Computed values

compound & system & theory & remark & interaction energy (0.35 Å apart) [eV] & interaction energy (0.4 Å apart) [eV] & interaction energy (0.45 Å apart) [eV] & interaction energy (0.5 Å apart) [eV] & interaction energy (0.6 Å apart) [eV] & interaction energy (0.7 Å apart) [eV] \\
\hline
single gas-phase pair of neutral As and W atoms & lowest electronic state found, relative to the separate atoms & scalar-relativistic ωB97M-V & not checked against measurements & 8406.0 & 5710.5 & 4016.5 & 2888.5 & 1517.3 & 834.1 \\